First-principles data

Within r2SCAN, Ga6P2As3Sb (space group P-4m2) is found to have a crystallographic density Dx of 5.015 g/cm3, a mean nearest-neighbour (NN) spacing of 2.438 angstrom, a cell parameter a of 4.012 angstrom, a cell length c of 17.00 angstrom and an average distance from the Ga site to its 4 nearest neighbors of 2.458 angstrom.
Within PBEsol, ScGeS (space group P4/nmm) is found to have a crystallographic density Dx of 4.714 g/cm3, a mean nearest-neighbour (NN) spacing of 2.589 angstrom, a cell parameter a of 3.581 angstrom, a cell length c of 8.219 angstrom and an average distance from the Sc site to its 9 nearest neighbors of 2.807 angstrom.
PbHf3 (space group Pm-3m) was studied in r2SCAN, where its crystallographic density Dx equals 13.94 g/cm3, its mean nearest-neighbour (NN) spacing equals 3.151 angstrom, its cell parameter a equals 4.456 angstrom and its average distance from the Hf site to its 12 nearest neighbors equals 3.151 angstrom.
Within HSE06, CuMoFr2I6 (space group Fm-3m) (remark: not the ground state) is found to have a crystallographic density Dx of 5.851 g/cm3, a mean nearest-neighbour (NN) spacing of 3.099 angstrom, a cell parameter a of 11.58 angstrom and an average distance from the Cu site to its 6 nearest neighbors of 2.954 angstrom.
YOBr (space group R-3m) was studied in HSE06+D3, where its crystallographic density Dx equals 4.850 g/cm3, its mean nearest-neighbour (NN) spacing equals 2.478 angstrom, its cell parameter a equals 3.812 angstrom, its cell length c equals 30.16 angstrom and its average distance from the Br site to its 3 nearest neighbors equals 2.918 angstrom.
Within PBEsol, InPdNb2Hf2 (space group Pm) is found to have a crystallographic density Dx of 11.42 g/cm3, a mean nearest-neighbour (NN) spacing of 2.856 angstrom, a mean separation ⟨d⟩ between niobium and its 14 closest neighbors of 3.095 angstrom and a mean separation ⟨d⟩ between hafnium and its 14 closest neighbors of 3.095 angstrom.
Within r2SCAN, NbLuO4 (space group C2/m) is found to have a crystallographic density Dx of 6.213 g/cm3, a mean nearest-neighbour (NN) spacing of 1.960 angstrom, a cell parameter a of 13.28 angstrom, a b of 3.954 angstrom, a cell length c of 7.047 angstrom and a lattice angle β of the conventional cell of 106.6 degrees.
Within r2SCAN, GaCuIr2 (space group Fm-3m) is found to have a crystallographic density Dx of 16.14 g/cm3, a mean nearest-neighbour (NN) spacing of 2.586 angstrom, a cell parameter a of 5.973 angstrom and an average distance from the Ga site to its 8 nearest neighbors of 2.586 angstrom.
Within r2SCAN, ZnScPO (space group P4/nmm) is found to have a crystallographic density Dx of 4.438 g/cm3, a mean nearest-neighbour (NN) spacing of 2.271 angstrom, a cell parameter a of 3.741 angstrom, a cell length c of 8.412 angstrom and an average distance from the Sc site to its 4 nearest neighbors of 2.109 angstrom.
InMgIBrCl (space group Pmmm) was studied in HSE06, where its crystallographic density Dx equals 4.109 g/cm3, its mean nearest-neighbour (NN) spacing equals 2.822 angstrom, its mean separation ⟨d⟩ between bromine and its 2 closest neighbors equals 2.671 angstrom and its mean separation ⟨d⟩ between iodine and its 2 closest neighbors equals 2.967 angstrom.
Pr2LiS3H (space group Immm) was studied in PBEsol, where its crystallographic density Dx equals 5.227 g/cm3, its mean nearest-neighbour (NN) spacing equals 2.387 angstrom, its cell parameter a equals 3.858 angstrom, its b equals 4.312 angstrom, its cell length c equals 14.74 angstrom and its average distance from the S site to its 2 nearest neighbors equals 2.515 angstrom.
Be2Zn3S5 (space group R3m) was studied in r2SCAN, where its crystallographic density Dx equals 3.548 g/cm3, its mean nearest-neighbour (NN) spacing equals 2.207 angstrom, its cell parameter a equals 3.662 angstrom, its cell length c equals 45.27 angstrom and its average distance from the Be site to its 4 nearest neighbors equals 2.184 angstrom.